First-principles data

LAK + Boltzmann transport with a constant mean free path predicts that SrCu2Si2 (space group I4/mmm) (r2SCAN structure) (remark: not checked against measurements) has a three-axis-averaged transverse orbital Δρ/ρ(0) at Bℓ = 100 T nm (ℓ the mean free path) of 0.45 %, a three-axis-averaged transverse orbital Δρ/ρ(0) at Bℓ = 1000 T nm (ℓ the mean free path) of 19 %, a longitudinal orbital MR ratio [ρ(B) − ρ(0)]/ρ(0) at Bℓ = 100 T nm, three-axis mean of 0.18 % and a longitudinal orbital MR ratio [ρ(B) − ρ(0)]/ρ(0) at Bℓ = 1000 T nm, three-axis mean of 8.3 %.
PBEsol + Boltzmann transport with a constant mean free path gives CuAu-type InMg (r2SCAN structure) (remark: not checked against measurements) a three-axis-averaged transverse orbital Δρ/ρ(0) at Bℓ = 100 T nm (ℓ the mean free path) of 1.1 %, a three-axis-averaged transverse orbital Δρ/ρ(0) at Bℓ = 1000 T nm (ℓ the mean free path) of 24 %, a longitudinal orbital MR ratio [ρ(B) − ρ(0)]/ρ(0) at Bℓ = 100 T nm, three-axis mean of 0.36 % and a longitudinal orbital MR ratio [ρ(B) − ρ(0)]/ρ(0) at Bℓ = 1000 T nm, three-axis mean of 6.1 %.